DFT results

r²SCAN predicts that a (0001)-oriented slab of Al2Ti6O (about 9 Å thick (on the ordered crystal's own axes)) has a work function of 4.55 eV.
GGA-PBEsol gives Br substituting for O (next to 1 Mg and 3 Nb) in Mg3Nb6O11 (P-3m1) (1 in 22) (remark: doubtful) a net spin moment of the cell of 0.143 μB and a largest spin moment on one atom of 0.019 μB.
LDA predicts that N substituting for O (2-fold site) in SbTaO4 (Pnna) (6.25% N) has a net spin moment of the cell of 1 μB and a largest spin moment on one atom of 0.253 μB.
HSE06 predicts that a (100)-oriented surface of orthorhombic ordered In0.6Ga0.4As0.6Sb0.4 (Imm2) (6.5 Å film) has a calculated band gap of 0.51 eV.